Formula  Space group  Theory  Remark  Sn2GeSiO8–Ti2GeSiO8 mixing energy (C2 endmembers as reference) [meV atom⁻¹]
GeO8SiSnTi  #1  r²SCAN+D3(BJ)-ATM  doubtful: it includes the strain energy of another functional's geometry  6.438